monoclinic Hf$_{6}$C$_{2}$ON$_{3}$ in C2/m, #12 was studied in r2SCAN, where its plasma frequency equals 5.09 eV, its rms Fermi velocity equals 7.42 ×10⁵ m/s, its resistivity times mean free path equals 15.1 ×10⁻¹⁶ Ω m², its lowest plasma frequency equals 4.22 eV, its highest plasma frequency equals 6.31 eV and its resistivity times mean free path along best axis equals 10.1 ×10⁻¹⁶ Ω m².

Within r2SCAN+U shifted to the HSE06 gap, orthorhombic Na$_{4}$LiCoF$_{8}$ in Cmmm, #65 is found to have an onset of direct absorption at 1 per μm of 4.53 eV, a theoretical onset above band gap of 0.42 eV, an onset of direct absorption at 10 per μm of 4.60 eV, a direct absorption at 589 nm of 0.00 per μm and an efficiency of an ideal solar cell 0.5 μm thick by direct absorption of 0.0 %.

Within r2SCAN+rVV10, Fr3O4At in Imm2 is found to have a distance to the next valence band of 0.64 eV.

CsCuWS4 in P21/m was studied in r2SCAN+rVV10, where its quadrupole coupling size (Cu) equals 8.36 MHz, its highest NQR line (Cu) equals 4.24 MHz, its field gradient Vzz (W) equals -7.15 ×10²¹ V/m² and its field gradient's asymmetry (W) equals 0.29.

orthorhombic Rb$_{2}$LiAsO$_{4}$ in Cmc2$_{1}$, #36 was studied in r2SCAN shifted to the HSE06 gap, where its refractive index at long wavelengths equals 1.61, its electronic permittivity equals 2.60, its refractive index at 589 nm equals 1.63, its birefringence at long wavelengths equals 0.008, its birefringence at 589 nm equals 0.008 and its Abbe number equals 58.

Within r2SCAN, ZnTaO3 in P-1 is found to have a bulk over shear modulus of 3.33, a longitudinal sound speed of 5.62 km/s, a transverse sound speed of 2.60 km/s, a mean sound speed of 2.93 km/s, a Debye temperature of 365 K and a minimum lattice thermal conductivity of 1.1 W/(m K).

Within r2SCAN, orthorhombic Bi$_{3}$RhO$_{7}$ in C222$_{1}$, #20 is found to have an electrons per atom (filled shells, O 2p) of 4.9 and a band centre from the Fermi level (filled shells, O 2p) of -3.72 eV.

hexagonal YIrBi in P-62m, #189 was studied in r2SCAN, where its mean interband ε2 from 800 to 2500 nm equals 23.

Within r2SCAN+rVV10, RbLiPu2Br8 in P2/m is found to have a mean electron effective mass of 7.50 m_e.

hexagonal Sc$_{3}$P$_{2}$Te in P6$_{3}$/mmc, #194 was studied in r2SCAN, where its electrons per atom (filled shells, Te 5p) equals 4.6 and its band centre from the Fermi level (filled shells, Te 5p) equals -3.79 eV.

Ti4Co3Zn in Pmmm was studied in r2SCAN, where its bulk modulus equals 148 GPa.

Within r2SCAN+U, monoclinic Bi$_{2}$CuMnO$_{6}$ in C2, #5 is found to have a log moment slope with log volume of 0.25 and a hydrostatic bulk modulus of 107 GPa.

Sc2HfCo3 in P4/mmm was studied in r2SCAN, where its colour CIELAB (L*) equals 73, its colour CIELAB (a*) equals -2, its colour CIELAB (b*) equals -5 and its colour CIELAB (C*) equals 5.

orthorhombic CaLaNiGa in Amm2, #38 was studied in r2SCAN, where its volume equals 24.7 Å³/atom.

KSr2IO6 in P21/c was studied in r2SCAN, where its electron mass (along b) equals 0.60 m_e, its electron mass (at 4° from a) equals 0.70 m_e and its electron mass (at 4° from the normal to the ab plane) equals 0.75 m_e.

Within r2SCAN with spin–orbit coupling, monoclinic CaSnS$_{2}$ in P2$_{1}$/m, #11 is found to have a valence spin splitting of 0.00 meV, a valence spin splitting coefficient α of 0.00 eV Å, a conduction spin splitting of 0.00 meV and a conduction spin splitting coefficient α of 0.00 eV Å.